Simulation summary

Calculations on an isolated Sn⁰–Pb⁰ atom pair (lowest electronic state found, relative to the separate atoms) with scalar-relativistic MP2 (remark: not checked against measurements; lacks spin-orbit coupling, which matters here) yield a pair interaction energy at an interatomic distance of 2 Å of 2.427 eV, a pair interaction energy at an interatomic distance of 2.2 Å of -0.362 eV and a pair interaction energy at an interatomic distance of 2.4 Å of -1.632 eV.

Calculations on an isolated Cd⁰–Au⁰ atom pair (lowest electronic state found, relative to the separate atoms) with scalar-relativistic CCSD(T) (remark: not checked against measurements) yield a pair interaction energy at an interatomic distance of 1.5 Å of 36.94 eV, a pair interaction energy at an interatomic distance of 1.6 Å of 23.50 eV, a pair interaction energy at an interatomic distance of 1.8 Å of 8.848 eV, a pair interaction energy at an interatomic distance of 2 Å of 2.625 eV, a pair interaction energy at an interatomic distance of 2.2 Å of 0.127 eV and a pair interaction energy at an interatomic distance of 2.4 Å of -0.734 eV.